According to PBE+D3(BJ), MgSn5O6 (Pm) has a formation energy per atom of -1.4 eV/atom. According to DFT-PBEsol, thortveitite-type Mg₂As₂O₇ has a ⟨d⟩ from the Mg site to its 6 NNs of 2.106 Å.